{"compound": "bare Pnma-NiSi(010) (shortest cell edge along b)", "system": "surface Si atom (bonded to 4 Ni and Si, and to Pt of the adsorbate; 0.1 Å below the adsorbate-free surface's top heavy atom) beside reacted Pt(MeCp)Me3 (split into C2H6Pt (on Ni and Si), C6H7 (on Ni and Si) and CH3 (on Si)), θ = 0.89 nm⁻²", "method": "PBEsol ΔSCF on r²SCAN+rVV10 geometries", "remark": "its lab check passed, but had no case like this; the thin slab distorts; the surface is metastable, as it has a lower form; other products may be lower", "BE(Si 2p3/2) relative to the Fermi edge with single-line experimental calibration [eV]": 99.78, "Si 2p3/2 core-level shift with respect to the substrate line [eV]": 0.02}
{"compound": "protonolysis reaction MoH(O)2Br(g) + H2(g) → MoH2(O)2(g) + HBr(g)", "method": "collision-limit rate theory on CCSD(T)//ωB97X-D3(BJ)", "remark": "the same calculation in ωB97M-V missed its lab check on rates; no saddle was found, and the real rate may be far lower", "log10 of an upper bound on the high-pressure-limit rate coefficient in cm³ molecule⁻¹ s⁻¹ at 100 °C": -29.4, "log10 of an upper bound on the high-pressure-limit rate coefficient in cm³ molecule⁻¹ s⁻¹ at 200 °C": -25.0, "log10 of an upper bound on the high-pressure-limit rate coefficient in cm³ molecule⁻¹ s⁻¹ at 300 °C": -22.2, "log10 of an upper bound on the high-pressure-limit rate coefficient in cm³ molecule⁻¹ s⁻¹ at 400 °C": -20.1}
{"compound": "wurtzite AlN with Sr on 8.33% of the cation sites and Si on 8.33% of the cation sites", "system": "stress-free, one quasi-random Al40Sr4Si4N48 cell, lowest unconstrained path found for polarization reversal in 48 formula units", "method": "r2SCAN meta-GGA", "remark": "not checked against measurements", "energy barrier for polarization reversal [meV per formula unit]": 77.0}
{"compound": "hydroxylated anatase TiO2(001), with 4.7 terminal OH per nm²", "system": "surface Ti atom (bonded to 5 O, and to F of the adsorbate; 1.5 Å below the adsorbate-free surface's top heavy atom) beside reacted HF (split into F (on Ti) and H (on O)), coverage 0.78 per nm²", "method": "PBEsol ΔSCF on r²SCAN+rVV10 geometries", "remark": "its lab check passed, but had no case like this; the real surface's full reconstruction is left out; its calibration, in a metal, may not carry over; other products may be lower; less sure for a transition metal in a compound", "binding energy Eb of the titanium 2p3/2 level with respect to the vacuum level of the surface without adsorbates (calibrated to one measured line) [eV]": 463.03}
{"compound": "orthorhombic TiSi (titanium monosilicide)", "space_group": "Pnma", "system": "unsupported (100) film with a thickness of 2.93 nm, made, 36 atomic planes, both surfaces ending in Ti 0.86 Å above the adjacent Si plane as cut", "method": "PBEsol on rescaled r²SCAN geometries", "g(EF), electronic density of states per atom at the Fermi level [states/(eV atom)]": 0.353}
{"compound": "interstitial O2 in low-density a-InGaZnO4 (4.75 g/cm³)", "method": "r2SCAN meta-GGA", "remark": "a learned potential made the glass; not checked against measurements, and a related check on crystals missed", "SD of ε(0/-2) over sites next to voids [eV]": 0.15, "SD of ε(0/-1) over sites next to voids [eV]": 0.18, "SD of ε(-1/-2) over sites next to voids [eV]": 0.20}
{"compound": "clean Mo(110) surface", "system": "surface Mo atom (bonded to H and 10 Mo, and to C of the adsorbate; level with the adsorbate-free surface's top heavy atom; one of 2 alike) beside reacted SiMe3F (split into C2H6FSi (on Mo) and CH3 (on Mo)), θ = 0.89 nm⁻²", "method": "r²SCAN ΔSCF on r²SCAN+rVV10 geometries", "remark": "its lab check passed, but had no case like this; other products may be lower", "BE(Mo 3d5/2) relative to the Fermi edge with single-line experimental calibration [eV]": 227.75, "Mo 3d5/2 core-level shift with respect to the substrate line [eV]": -0.15, "Mo 3d5/2 core-level shift excluding final-state screening, relative to the same line of the substrate [eV]": -0.03, "Mo 3d5/2 XPS shift due to final-state effects, measured from the substrate's own peak [eV]": -0.12}
{"compound": "WC-type TaN with Si substituted on Ta sites at the (10-12) twin boundary", "system": "0.69 nm² per solute atom", "method": "RPBE", "remark": "not checked against measurements", "ΔW_sep per solute atom (Rice-Wang), solute at the most stable site of either fracture surface, negative for embrittlement [eV]": -2.18}
{"compound": "Hf", "space_group": "P63/mmc", "system": "dissolved K", "method": "RPBE on r²SCAN geometries", "remark": "the same calculation in r2SCAN missed its lab check on differences between solutes", "equilibrium activation energy for diffusion by the vacancy mechanism, relative to its most stable site [eV]": 2.84}
{"compound": "monoclinic zirconia", "space_group": "P2_1/c", "system": "gallium atom occupying a zirconium lattice site neighboring an oxygen-site vacancy (GaZr–VO), charge +2, spin 1/2, on the O site with 3 Zr at a mean 2.09 Å, about C1 symmetry, nucleus: Zr with 7 O at 2.04 to 2.30 Å, 4.47 Å from the atom with the most spin", "method": "HSE06 hybrid DFT", "remark": "the isotropic part is numerically unsure by about 3 MHz; the isotropic part lacks core polarization", "⁹¹Zr Fermi contact term A_iso [MHz]": -1.31}
{"compound": "hydroxylated (111)-oriented slab of bixbyite In2O3 with 3.4 bridged OH groups per nm²", "system": "C atom (in C5H7O2; bonded to H and 2 C) of reacted acetylacetone (enol) (split into C5H7O2 (on In) and H (on O)), θ = 0.56 nm⁻²", "method": "HSE06 ΔSCF on r²SCAN+rVV10 geometries", "remark": "other products may be lower", "binding energy Eb of the carbon 1s level with respect to the vacuum level of the surface without adsorbates (calibrated to one measured line) [eV]": 288.68}
{"compound": "gaseous GeEt2", "system": "name: diethylgermanium", "method": "G0W0@ωB97X-D3(BJ)//ωB97X-D3(BJ)", "binding energy of occupied level 7 counted down from the HOMO, degenerate levels counted once [eV]": 13.7, "binding energy of occupied level 8 counted down from the HOMO, degenerate levels counted once [eV]": 14.6, "binding energy of occupied level 9 counted down from the HOMO, degenerate levels counted once [eV]": 15.1, "binding energy of occupied level 10 counted down from the HOMO, degenerate levels counted once [eV]": 15.9, "binding energy of occupied level 11 counted down from the HOMO, degenerate levels counted once [eV]": 19.8}
{"compound": "wurtzite gallium nitride", "space_group": "P6_3mc", "system": "boron atom occupying a gallium lattice site neighboring the beryllium interstitial (B_Ga–Be_i), charge 0, C1 but nearly Cs symmetry, local vibrational mode: the 3rd highest of 13", "method": "r2SCAN meta-GGA", "ν_harm [cm^-1]": 930, "harmonic LVM frequency for ¹⁰B instead of ¹¹B at the defect B site [cm^-1]": 931, "harmonic vibrational frequency with one ¹⁴N atom 1.43 Å from the defect's B replaced by ¹⁵N [cm^-1]": 923}
{"compound": "sigma-9 (114)[1-10] symmetric tilt grain boundary in bcc W containing Zn", "system": "0.85 nm² per solute atom", "method": "RPBE", "remark": "only its sign in r2SCAN was checked against measurements", "Rice-Wang ΔW_sep per solute, no solute migration to a better surface site after cleavage (< 0 embrittling) [eV]": -1.49}
{"compound": "initially clean Si(111)-(2×2) adatom–rest-atom surface after adsorption of 5.2 F atoms per nm²", "system": "reaction 1/2 F2(g) → F(surface), surface area of 1.53 nm² per cell", "method": "rev-vdW-DF2//r²SCAN+rVV10", "remark": "r2SCAN+rVV10 missed its lab check on metals; a rebuilt layer, which a real surface needn't reach", "avg. reaction energy, zero to current coverage [eV]": -4.52, "ΔEr averaged over the coverage interval starting at 3.9 nm⁻² and ending at this coverage [eV]": -4.36}
{"compound": "luzonite AlAs4Ga3", "space_group": "P-43m", "system": "nickel atom occupying a gallium lattice site (NiGa), alloy with ordered site occupancies", "method": "HSE06 hybrid DFT", "remark": "a charge may not be stable; this method missed its lab check on levels", "PL FWHM (300 K, hole capture, initial charge -2) [eV]": 0.23}
{"compound": "reaction Ir(EtCp)(cod)* → Ir(EtCp)* + cod* on Ir(111) precovered with 1.2 (EtCp) per nm²", "system": "1.61 nm² cell, cod: 1,5-cyclooctadiene", "method": "optB88-vdW//rev-vdW-DF2", "remark": "the same calculation in rev-vdW-DF2 missed its lab check on clean surfaces' barriers; a lower path, on which other bonds change too, may exist; DFT didn't follow the whole path; it binds differently on the clean surface; the clean surface's value is doubtful", "ΔΔE_TS (covered − clean, each vs. gas phase) [eV]": 0.31}
{"compound": "N vacancy near the interface of Si3N4 on polar Al0.25Ga0.75N surfaces", "system": "1.5 Å on the a-Si3N4 side of interface 1, Al0.25Ga0.75N(0001) metal face, at a site bonded to 1 Ga + 2 Si", "method": "TASK", "remark": "one site in one model; shallow levels aren't counted; the defect moves or rebonds away from this site", "lowest-energy charge state with the Fermi level at the Al0.25Ga0.75N valence band edge [e]": 1, "equilibrium charge state with EF at the conduction band edge of Al0.25Ga0.75N [e]": -1}
{"compound": "additional bismuth atom in the amorphous La2O3 matrix", "system": "q = +2, ensemble mean over amorphous models, lowest-energy site in each", "method": "r2SCAN meta-GGA", "remark": "a learned potential made the glass; an electronic state is unsure", "Bader charge of Bi [e]": 1.15, "M_tot [μB]": 1}
{"compound": "O_i point defect near the interface of a-Al2O3 on a-InGaZn4O7", "system": "4.3 Å into the amorphous InGaZn4O7 from interface 1, bonded to 1 Ga + 1 In + 2 Zn at charge 0, bonded to 2 Al + 1 In + 1 Zn at charge -2", "method": "HSE06 hybrid DFT", "remark": "one site in one model; a metastable level; the glass itself may hold the carrier; includes a wider rearrangement of the stack; not converged with the cell's size; its depth differs with its charge; this method missed its lab check; includes rebonding", "vertical trap level ET − EV(a-InGaZn4O7) for charge -1 → -2 [eV]": 2.98, "reorganization energy in the final charge state, q = -1 → -2 [eV]": 2.19, "ΔQ (-1/-2) [amu^½ Å]": 11.7}
{"compound": "hexagonal TiB2 (titanium diboride)", "space_group": "P6/mmm", "system": "osmium diffusion via vacancies, substitutional on the Ti site, paired with V_Ti", "method": "PBEsol on r²SCAN geometries", "remark": "not checked against measurements; may not be converged with the cell's size", "solute–vacancy binding energy (positive = attractive) [eV]": 0.93}
{"compound": "clean Ti(0001) surface", "system": "surface Ti atom (bonded to H and 9 Ti; 0.1 Å below the adsorbate-free surface's top heavy atom; one of 2 alike) beside reacted SiMe3(NMe2) (split into C5H14NSi (on Ti) and H (on Ti)), θ = 0.84 nm⁻²", "method": "RPBE ΔSCF on r²SCAN+rVV10 geometries", "remark": "its lab check passed, but had no case like this; other products may be lower", "BE(Ti 2p3/2) relative to the Fermi edge with single-line experimental calibration [eV]": 453.67, "Ti 2p3/2 core-level shift with respect to the substrate line [eV]": -0.06}
{"compound": "gaseous GeMe2(OMe)", "system": "name: methoxodimethylgermanium", "method": "G0W0@ωB97X-D3(BJ)//ωB97X-D3(BJ)", "remark": "not checked against measurements", "binding energy of occupied level 1 counted down from the HOMO, degenerate levels counted once [eV]": 7.7, "binding energy of occupied level 2 counted down from the HOMO, degenerate levels counted once [eV]": 10.2, "binding energy of occupied level 3 counted down from the HOMO, degenerate levels counted once [eV]": 10.5, "binding energy of occupied level 4 counted down from the HOMO, degenerate levels counted once [eV]": 11.0, "binding energy of occupied level 5 counted down from the HOMO, degenerate levels counted once [eV]": 11.1, "binding energy of occupied level 6 counted down from the HOMO, degenerate levels counted once [eV]": 11.4}
{"compound": "HfO2", "space_group": "Pca21", "system": "N on O's site, on the O site with 3 Hf neighbours at a mean 2.10 Å, net spin 0 μB at charge +3 and 1 μB at charge +2", "method": "DD-r²SCAN + one-dimensional multiphonon theory with HSE06 coupling", "remark": "it has rearranged away from the named sites; a lower electronic state was found; the carrier changes its orbital on the way; one vibration describes it poorly; from an extrapolated curve; near or past the s-wave limit, so it only shows fast capture; such values missed their lab check badly, and real capture can be far faster", "electron trapping cross-section at 300 K, direct multiphonon mechanism, trap charge +3 before capture [cm²]": 2.6e-13}
{"compound": "HfZrO4 (HZO)", "space_group": "Pc", "system": "nitrogen atom occupying an oxygen lattice site neighboring a scandium atom occupying a hafnium lattice site (NO–ScHf), polar orthorhombic phase, Hf and Zr in alternate (001) planes, charge +1, spin 1/2, on the O site with 2 Hf and 1 Zr at a mean 2.11 Å, about C1 symmetry, nucleus: N with 1 O at 1.39 Å, 1 Sc at 2.08 Å and 1 Zr at 2.21 Å, part of the defect and with the most spin", "method": "HSE06 hybrid DFT", "integrated p spin density inside the atomic PAW sphere [electrons]": 0.516}
{"compound": "a single F adatom on Ag(110)", "method": "r²SCAN+rVV10", "d(ad–Ag), shortest, most stable site [Å]": 2.27, "Δz from the clean surface's topmost atom, at the most stable binding site [Å]": 1.03, "q_Bader at the most stable adsorption site [e]": -0.74, "absolute Hirshfeld spin moment of the adatom at its most stable site [μB]": 0.00}
{"compound": "(Zn, Sb) co-doped rutile TiO2 with 1 Zn and 2 Sb on Ti sites in 16 formula units", "system": "lowest-energy configuration found, zero stress, Fmm2, ideal rutile axes a ≤ b, single domain at 0 K, clamped strain", "method": "DFT-LDA", "remark": "the same calculation in r2SCAN+rVV10 missed its lab check; the rutile cell can't hold a distortion that may lower it; a very soft mode makes the permittivity uncertain along one axis; functionals disagree on whether it's polar; undoped rutile TiO2 comes out much too soft", "mean static dielectric constant ε0": 640, "zero-frequency relative permittivity along a": 730, "b-axis static k value": 730, "static εr along c": 463}
{"compound": "In-Ga-O in the amorphous phase (In:Ga at. ratio 1:2)", "system": "O atom (bonded to 2 In and 2 Ga; 3.86 Å from the defect) at an O vacancy (charge +2; the missing O was bonded to 1 In and 2 Ga; nearest metals Ga at 1.7 Å, Ga at 2.0 Å, In at 2.5 Å, Ga at 3.0 Å and Ga at 3.0 Å)", "method": "HSE06 on r²SCAN geometries", "remark": "such values missed their lab check; a learned potential made the glass; the sign means little, as η is near 1", "¹⁷O C_Q [MHz]": 3.71}
{"compound": "cubic Ni (nickel)", "space_group": "Fm-3m", "system": "substitutional palladium neighboring a lattice vacancy (PdNi–VNi), at the energy minimum of the migration path", "method": "RPBE", "remark": "a rival form or path lies close; this method missed its lab check", "lowest principal elastic dipole moment (positive sign: defect expands the lattice) [eV]": -0.1, "median of the three elastic dipole tensor eigenvalues (positive when the crystal tends to expand) [eV]": 1.7, "elastic dipole tensor, max. principal value (> 0 for expansion) [eV]": 2.2}
{"compound": "sapphire (alumina)", "system": "carbon atom occupying an aluminum lattice site neighboring a lanthanum atom occupying an aluminum lattice site (CAl–LaAl), C1 geometry, q = -2", "method": "r2SCAN meta-GGA", "⟨d(C–O)⟩ over 2 O neighbors of the defect C [Å]": 1.429, "total magnetic moment (spin contribution) [μB]": 1}
{"compound": "transformation of HF plus Cd(OH)(SeH)(H2O)2 into CdF(OH)(H2O)2 plus SeH2 under aqueous conditions", "system": "solutes in molecular (undissociated) form, 1 M in pure water, implicit solvation only", "method": "LC-ωPBE-D3(BJ)/SMD//B3LYP-D4", "remark": "checked against only a few measurements; the continuum hydrates HF too weakly", "reaction Gibbs energy ΔrG at 25 °C [kJ mol⁻¹]": 37.8}
{"compound": "the aqueous cleavage of the Si-N bond of Si(NH2)3-N(SiH3)2 (a cluster model of silicon nitride) by H2O2 (keeping its O-O bond)", "system": "3 further explicit waters, etchant at 1 mol/L, associative path", "method": "ωB97M-V/C-PCM//B3LYP-D4", "remark": "this method missed its lab check", "relative free energy ΔG of the adduct INT3 at 25 °C with the separated reactants as reference [kJ mol⁻¹]": -5.4, "Gibbs free energy change from the separated reactants to the product complex at 25 °C [kJ mol⁻¹]": -10.6}